Computed values

Within PBEsol, HfMoAs2 (Imm2) is found to have a lattice parameter a of 3.342 Å, a lattice constant b of 3.532 Å, a unit-cell parameter c of 11.74 Å, a calculated density of 10.17 g/cm^3, an avg. NN distance rNN of 2.574 Å and a shortest nearest-neighbor distance of 2.522 Å.